Computed values

Calculations on a 2-atom Al cluster on β-Si3N4(10-10) with 4.5 NH2 and 4.5 NH per nm² (unreacted with the surface) with GGA-PBEsol (remark: the same calculation in r2SCAN+rVV10 missed its lab check; may include a change of the surface itself; an atom lies within the surface) yield a flat-lying to heaped or upright conversion energy of 0.15 eV.

Calculations on a cluster of 4 Bi atoms on a 4H-SiC(0001) surface whose top-layer Si atoms are each terminated by a single H (no chemical reaction with the support) with r2SCAN+rVV10 (remark: this method missed its lab check) yield a flat-lying to heaped or upright conversion energy of -1.51 eV.

With HSE06+D3(BJ)//r2SCAN+rVV10, we obtain for Sn_4 cluster on the bare buckled-dimer Ge(100) surface in its p(2×2) cell (no chemical reaction with the support) (remark: the same calculation in r2SCAN+rVV10 missed its lab check; the flat form isn't level) a flat-lying to heaped or upright conversion energy of 1.23 eV.

With RPBE, we obtain for a 6-atom Mn cluster on TiN(111) terminated by a complete O layer at the positions of the next N layer (no chemical reaction with the support) (remark: the same calculation in r2SCAN+rVV10 missed its lab check; a larger cell may hold a lower, longer shape; an idealized termination) a flat-lying to heaped or upright conversion energy of -0.46 eV.

Calculations on a 2-atom rhenium nucleus on the clean distorted cubic TaN(100) surface (no chemical reaction with the support) with RPBE (remark: the same calculation in r2SCAN+rVV10 missed its lab check; rests on an intact structure that is metastable against reacting with the surface; a soft, vacancy-free slab, unlike the real crystal) yield a flat-lying to heaped or upright conversion energy of 2.23 eV.

With rev-vdW-DF2, we obtain for a 5-atom Bi cluster on monolayer WS2 (unreacted with the surface) (remark: the same calculation in r2SCAN+rVV10 missed its lab check) a flat-lying to heaped or upright conversion energy of -0.93 eV.

With r2SCAN+rVV10, we obtain for Sn_3/(2×1)-O/Mo(110) (θ_O = 0.5 ML, O at 3-fold hollow sites) (no chemical reaction with the support) (remark: this method missed its lab check) a flat-lying to heaped or upright conversion energy of 0.84 eV.

Calculations on Re4 cluster adsorbed on clean AlN(10-10) (no chemical reaction with the support) with GGA-PBEsol (remark: the same calculation in r2SCAN+rVV10 missed its lab check) yield a flat-lying to heaped or upright conversion energy of 0.65 eV.

Calculations on rhenium cluster containing 4 atoms, supported on silver(111) (no chemical reaction with the support) with RPBE (remark: the same calculation in r2SCAN+rVV10 missed its lab check) yield a flat-lying to heaped or upright conversion energy of 0.49 eV.

Calculations on Ag_4 cluster on clean Si-Co-Si-trilayer-terminated CoSi2(111) (no chemical reaction with the support) with r2SCAN+rVV10 (remark: this method missed its lab check) yield a flat-lying to heaped or upright conversion energy of 0.74 eV.

With GGA-PBEsol, we obtain for Mg_3 on ML 1T-HfS2 (no chemical reaction with the support) (remark: the same calculation in r2SCAN+rVV10 missed its lab check) a flat-lying to heaped or upright conversion energy of 0.17 eV.

With RPBE, we obtain for Sb6 cluster adsorbed on clean RuO2(110) (no chemical reaction with the support) (remark: the same calculation in r2SCAN+rVV10 missed its lab check; a larger cell may hold a lower, longer shape; the slab's magnetism may be an artefact) a flat-lying to heaped or upright conversion energy of 0.60 eV.